First-principles data

compound & case & theory & remark & most negative segregation energy from an interstitial site in bulk RhAl (negative if segregation is favoured) [eV] \\
\hline
interstitial C at the Σ3 (112)[1-10] symmetric tilt grain boundary in CsCl-type RhAl & one solute atom per 0.87 nm² & r2SCAN & not checked against measurements & -2.05 \\